{"compound": "corundum (Al2O3)", "system": "As at the O position, spin-polarized, total moment 0 μB at charge state +3 and 1 μB at charge state +2, not the lowest-energy structure but a metastable one at charge state +3", "method": "r2SCAN", "remark": "it has rearranged away from the named sites; one charge is never the lowest (negative U); such values missed their lab check", "emission width at 0 K (electron capture at charge +3) [eV]": 0.76}
{"compound": "4H-SiC", "system": "C vacancy neighboring Sc at the Si position, C_h–Si_k site pair, total magnetization 0 μ_B (q = +1) and 1 μ_B (q = 0)", "method": "HSE06", "remark": "such values missed their lab check", "emission width at 0 K (electron capture at charge +1) [eV]": 0.37, "emission width at 0 K (hole capture at charge 0) [eV]": 0.39}
{"compound": "tetragonal SrTiO3", "space_group": "I4/mcm, tetragonal", "system": "Hg at the Ti position, N↑ − N↓ equivalent to 0 μB at q = +2 and 1 μB at q = +1", "method": "HISS", "remark": "one charge is never the lowest (negative U); depends on the cell's size; may include a distortion of the host itself; such values missed their lab check", "emission width at 0 K (electron capture at charge +2) [eV]": 0.70}
{"compound": "beta-Si3N4", "space_group": "P6_3/m, hexagonal", "system": "Si on the N site neighboring Al at the Si position, at the N site with 3 Si neighbors (average distance 1.73 Å), spin moment 0 μB in the 0 charge state and 1 μB in the -1 charge state, with the -1 charge state in a metastable structure", "method": "r2SCAN", "remark": "one charge is never the lowest (negative U); the pair isn't bound at some charges; such values missed their lab check", "emission width at 0 K (hole capture at charge -1) [eV]": 0.43}
{"compound": "wurtzite AlN", "space_group": "P6_3mc, hexagonal", "system": "interstitial H atom neighboring B at the Al position, spin-polarized, total moment 1 μB at charge state 0 and 0 μB at charge state -1, not the lowest-energy structure but a metastable one at charge state -1", "method": "HISS", "remark": "one charge is never the lowest (negative U); such values missed their lab check", "emission width at 0 K (hole capture at charge -1) [eV]": 0.80}
{"compound": "cubic CaF2", "space_group": "Fm-3m, cubic", "system": "O at the F position, N↑ − N↓ equivalent to 1 μB at q = 0 and 0 μB at q = -1", "method": "r2SCAN", "remark": "such values missed their lab check", "emission width at 0 K (electron capture at charge 0) [eV]": 0.68}
{"compound": "monoclinic ZrO2", "space_group": "P2_1/c, monoclinic", "system": "Mn at the Zr position, N↑ − N↓ equivalent to 4 μB at q = -1 and 5 μB at q = -2", "method": "DD-r2SCAN", "remark": "such values missed their lab check", "emission width at 0 K (electron capture at charge -1) [eV]": 0.67}
{"compound": "wurtzite GaN", "space_group": "P63mc", "system": "Li on Ga's site next to Sc on Ga's site, net spin 3 μB at charge +1 and 2 μB at charge 0", "method": "HISS", "remark": "the same atoms are lower as another defect; the spin is unsure; such values missed their lab check", "emission width at 0 K (electron capture at charge +1) [eV]": 0.47}
{"compound": "cubic Sc2O3", "space_group": "Ia-3, cubic", "system": "O vacancy, N↑ − N↓ equivalent to 0 μB at q = 0 and 1 μB at q = -1", "method": "HSE06", "remark": "such values missed their lab check", "emission width at 0 K (hole capture at charge -1) [eV]": 0.53}
{"compound": "HfZrO4", "space_group": "Pc", "system": "La on Zr's site next to a vacancy of O, on the O site with 1 Hf + 2 Zr neighbours at a mean 2.11 Å, net spin 0 μB at charge +1 and 1 μB at charge 0", "method": "DD-r2SCAN", "remark": "such values missed their lab check", "emission width at 0 K (electron capture at charge +1) [eV]": 0.51}
{"compound": "rutile TiO2", "system": "Au at the Ti position, spin-polarized, total moment 1 μB at charge state -2 and 0 μB at charge state -3, not the lowest-energy structure but a metastable one at charge state -2", "method": "HISS", "remark": "depends on the cell's size; the host also self-traps holes; a lower state was found; such values missed their lab check", "emission width at 0 K (hole capture at charge -3) [eV]": 0.46}
{"compound": "zincblende ZnSe", "space_group": "F-43m, cubic", "system": "Cr at the Zn position, N↑ − N↓ equivalent to 3 μB at q = +1 and 4 μB at q = 0", "method": "DD-r2SCAN", "remark": "such values missed their lab check", "emission width at 0 K (electron capture at charge +1) [eV]": 0.19, "emission width at 0 K (hole capture at charge 0) [eV]": 0.18}